{"formula": "ZrO2", "sg": "P42/nmc", "case": "(100) surface, 7.2 Å film", "xc": "LDA", "EA [eV]": 2.80, "measured": "ZrO2 (phase not stated): electron affinity 2.07 eV"}
{"formula": "monoclinic LiGeSiN3", "sg": "Cm", "xc": "LDA", "enthalpy of formation [eV per atom]": -1.20}
{"formula": "tetragonal potassium lanthanum titanium oxide (KLaTi2O6)", "sg": "P4/mmm", "case": "Cl dopant on an O site (site 3 of 3), dopant: Cl, 8.33%", "xc": "PBE0", "remark": "doubtful", "calculated largest eigenvalue gap in the neighborhood of the Fermi level [eV]": 3.151, "net spin magnetic moment per cell [Bohr magnetons]": 0.000, "maximum site-projected spin moment [Bohr magnetons]": 0.000}
{"formula": "Co2ZrSi2", "sg": "I4/mmm", "case": "(100) surface, 7.4 Å film", "xc": "PW91", "DOS within ~0.2 eV of EF [states/eV per atom]": 0.999}
{"formula": "tetragonal lutetium niobate", "sg": "I4_1/amd", "case": "(110) surface, 7.6 Å slab", "xc": "HSE06@PBE", "ionization energy [eV]": 8.71}
{"formula": "monoclinic ZrSnS2Se2", "sg": "P2/m", "case": "freestanding sheet, number of layers: 1", "xc": "PBE+D3(BJ)", "cleaving energy [J/m2]": 0.37}
{"formula": "Na2NiCl4", "sg": "Pbam", "xc": "WC+U", "maximum site-projected spin moment [Bohr magnetons]": 1.732}
{"formula": "triclinic ordered Hf0.25Zr0.75N", "sg": "P-1", "case": "neutral N vacancy (next to 1 Hf and 5 Zr), supercell size: 32 atoms", "xc": "TPSS", "DOS within ~0.4 eV of EF [states/eV per atom]": 0.328}
{"formula": "bismuthinite (bismuth sulfide)", "case": "freestanding sheet, 2-layer", "xc": "SevenNet-0+D3(BJ) (machine-learned potential)", "cleaving energy [J/m2]": 0.71}
{"formula": "monoclinic indium aluminum nitride (InAl5N6)", "sg": "Cm", "case": "neutral N vacancy (site 5 of 6), supercell size: 36 atoms", "xc": "PBE", "remark": "doubtful", "net spin magnetic moment per cell [Bohr magnetons]": 0.326, "maximum site-projected spin moment [Bohr magnetons]": 0.025}
{"formula": "monoclinic sodium cobalt aluminum oxide (Na2CoAlO4)", "sg": "C2/m", "case": "neutral O vacancy (next to 2 Al and 1 Co), supercell size: 32 atoms", "xc": "revPBE", "calculated largest eigenvalue gap in the neighborhood of the Fermi level [eV]": 0.608, "calculated HOMO-LUMO gap [eV]": 0.608}
{"formula": "Bi2OS2", "case": "sheet", "xc": "PBE", "ionization energy [eV]": 5.22}
{"formula": "monoclinic GaB2N2As", "sg": "Cm", "case": "neutral N vacancy (4-fold site), supercell size: 36 atoms", "xc": "revPBE+D3(BJ)", "maximum site-projected spin moment [Bohr magnetons]": 0.068}
{"formula": "monoclinic BiSb3Se2Te4", "sg": "Cm", "case": "(010) surface, 8.4 Å slab", "xc": "revPBE", "ionization energy [eV]": 4.75}
{"formula": "cubic Zr-Ti-Pd-Sn compound Zr3TiPd4Sn4", "sg": "P-43m", "xc": "r2SCAN", "cell volume per atom [A^3/atom]": 21.0}
{"formula": "monoclinic Ti4Ta2NbMoC8", "sg": "Pm", "xc": "PBEsol", "cell volume per atom [A^3/atom]": 10.4}